Simulation summary

NbMoAg2Al4 (Pmm2), neutral Al vacancy (site 1 of 4), 32-atom cell by r2SCAN+SOC → D(E) averaged from about 0.4 eV below to about 0.4 eV above E_F 0.713 states/eV per atom
IrNi3Si4 (R3, #146) by PBEsol → D(E) averaged from about 0.4 eV below to about 0.4 eV above E_F 0.299 states/eV per atom
C2TiZr (11-20) surface (R-3m, #166), 9.5 Å film by HSE06 → workfunction 3.46 eV
NbTi2SnS8 (C2) by r2SCAN+D3(BJ) → a-axis length 11.48 Å, b 7.051 Å, unit-cell edge length c 6.089 Å, density ρ 3.799 g/cm³, average nearest-neighbor distance ⟨d_NN⟩ 2.416 Å, lattice angle β of the conventional cell 90.03 °
MnFe5Ni4 (Pmmm) by HSE06 (remark: doubtful) → formation energy from the elements -0.10 eV atom⁻¹
Fe6Ge2Si (10-10) surface (P-62m, #189), 22.3 Å film by r2SCAN → magnetic moment 1.52 μB/atom
As4Mg2SiSn (100) surface (I-4, #82), 6.0 Å film by LDA → theoretical lowest direct bandgap 1.240 eV
barium titanium oxide (Pm, #6), neutral vacancy on the Ba sublattice, 30-atom cell, from the pure elements by r2SCAN → formation energy E_f 9.91 eV